Computed values

crystal, symmetry, system, functional, remark, result
Sr3GaO, Pm-3m, -, HSEsol, -, average DOS within approximately ±0.2 eV of the Fermi level 0.463 states/eV per atom
Mg2PtRhCu4, I4/mmm, -, HSE, -, average DOS within approximately ±0.2 eV of the Fermi level 0.205 states/eV per atom
HfPtZn2, F-43m, -, r²SCAN, -, average DOS within approximately ±0.2 eV of the Fermi level 0.371 states/eV per atom; mean magnitude of the group velocity on the Fermi surface 4.549 10⁵ m/s
TiAlSi, Cmcm, same cell size and shape as TiGaSi, r²SCAN, -, average DOS within approximately ±0.2 eV of the Fermi level 0.490 states/eV per atom; directionally averaged bare plasma frequency 4.327 eV; orientationally averaged ρλ figure of merit 13.32 10⁻¹⁶ Ω m²
MoSi2-type Ti2Pd, I4/mmm, "(110) biaxial strain, ε = +1.5%", vdW-DF3-opt2, -, average DOS within approximately ±0.2 eV of the Fermi level 0.663 states/eV per atom; mean magnitude of the group velocity on the Fermi surface 3.960 10⁵ m/s; strain energy 5.178 meV per atom; average in-plane stress (tensile positive) 3.317 GPa
WZrTi2N4, Pmm2, -, r²SCAN, -, average DOS within approximately ±0.2 eV of the Fermi level 0.463 states/eV per atom
ZrSiCSn, P3m1, -, LAK, -, average DOS within approximately ±0.2 eV of the Fermi level 0.480 states/eV per atom; mean magnitude of the group velocity on the Fermi surface 3.104 10⁵ m/s
YNiCdSi2, I-4m2, -, r²SCAN, -, average DOS within approximately ±0.2 eV of the Fermi level 0.227 states/eV per atom
MgNi, P4/mmm, -, GGA-PBEsol, -, average DOS within approximately ±0.2 eV of the Fermi level 0.521 states/eV per atom; elastic constant C11 98.39 GPa; elastic constant C12 110.8 GPa; elastic constant C13 86.10 GPa; elastic constant C33 127.2 GPa; elastic constant C44 74.25 GPa
LaRh2Zn3, P6/mmm, -, GGA-PBEsol, -, average DOS within approximately ±0.2 eV of the Fermi level 0.495 states/eV per atom; G_VRH 41.22 GPa; Young's modulus (Voigt–Reuss–Hill average) 111.2 GPa; elastic constant C11 152.0 GPa; elastic constant C12 94.55 GPa; elastic constant C13 104.6 GPa
Ga2Al3PBi4, R3m, -, TASK, -, average DOS within approximately ±0.2 eV of the Fermi level 0.019 states/eV per atom
In2PdNi, P4/mmm, +2.25% [001]/[100] shear strain, HSE, -, average DOS within approximately ±0.2 eV of the Fermi level 0.324 states/eV per atom; mean magnitude of the group velocity on the Fermi surface 9.500 10⁵ m/s; strain energy 1.704 meV per atom; τ_shear 1.362 GPa
TiZrTaSe6, P3m1, "(0001) biaxial strain, ε = +1.5%", SCAN, -, average DOS within approximately ±0.2 eV of the Fermi level 0.383 states/eV per atom
NiAu3, P4/mmm, "(001) biaxial strain, ε = -3%", mBEEF, -, average DOS within approximately ±0.2 eV of the Fermi level 0.636 states/eV per atom; mean magnitude of the group velocity on the Fermi surface 4.909 10⁵ m/s
cubic ZrAl3, -, -, vdW-DF3-opt2, -, average DOS within approximately ±0.2 eV of the Fermi level 0.469 states/eV per atom; mean magnitude of the group velocity on the Fermi surface 6.986 10⁵ m/s
InSn3, I4/mmm, -, GGA-PBEsol, doubtful, average DOS within approximately ±0.2 eV of the Fermi level 0.438 states/eV per atom